Simulation summary

1. nitrogen-vacancy–hydrogen complex near the interface of Si3N4-capped polar GaN, amorphous Si3N4 on GaN(0001) (Ga face), interface no. 1, 1.5 Å from the interface into the Si3N4: r2SCAN (remark: one site in one model; the glass itself may hold the carrier; the passivant doesn't stay bonded at the defect; the defect moves or rebonds away from this site; the same calculation in HSE06 missed its lab check) transition level above valence band of GaN (+2/0) 0.95 eV
2. N-vacancy defect near the interface between Al2SiO5 and GaN(0001), 6.1 Å inside GaN from its N-polar (000-1) interface with Al2SiO5 (interface 2), bonded to 4 Ga: TASK (remark: one site in one model; a metastable level in HSE06; not converged with the cell's size; an unsure charge correction; the same calculation in HSE06 missed its lab check) transition level above valence band of GaN (+3/+2) 0.53 eV
3. N vacancy near the SiO2/GaN interface, polar faces of GaN, interface 2: N-polar GaN(000-1) against SiO2, site 0.7 Å into GaN with 3 Ga and 1 Si neighbours: TASK (remark: one site in one model; a metastable level in HSE06; the same calculation in HSE06 missed its lab check) transition level above valence band of GaN (0/-1) 2.46 eV
4. Ga dangling bond (backed by three N) with added SH near the interface of HfO2 on GaN(0001), d = 0.7 Å into GaN, interface 1: Ga-polar GaN(0001)/HfO2: HSE06 (remark: one site in one model; a lower structure may be missing; the passivant also bonds to other atoms; its depth differs with its charge; this method missed its lab check) transition level above valence band of GaN (+2/0) 1.00 eV
5. C on Ga's site with added H near the interface of Al2O3 on GaN(0001), d = 3.3 Å into GaN, interface 1: Ga-polar GaN(0001)/Al2O3: HISS (remark: one site in one model; the passivant doesn't stay bonded at the defect; the same calculation in HSE06 missed its lab check) transition level above valence band of GaN (+2/0) 2.66 eV
6. an Al vacancy near the interface of pseudomorphic Al0.25Ga0.75N on GaN(0001), 4.2 Å into the Al0.25Ga0.75N from interface 1, the Ga face, (0001), of GaN against Al0.25Ga0.75N, at a site bonded to 4 N: TASK (remark: one site in one model; a metastable level in HSE06; the defect moves or rebonds away from this site; the same calculation in HSE06 missed its lab check) transition level above valence band of GaN (+3/0) 0.16 eV
7. near-interface Ga vacancy in a pseudomorphic Al0.5Ga0.5N/GaN(0001) heterostructure, 4.1 Å into Al0.5Ga0.5N off interface 1, where GaN presents its Ga face (0001) to Al0.5Ga0.5N, 4×N coordination: HSE06 (remark: one site in one model; the defect moves or rebonds away from this site; this method missed its lab check) transition level above valence band of GaN (+3/0) 0.68 eV, transition level below conduction band of GaN (+3/0) 2.53 eV, transition level above valence band of Al0.5Ga0.5N (+3/0) 0.95 eV, transition level below conduction band of Al0.5Ga0.5N (+3/0) 3.19 eV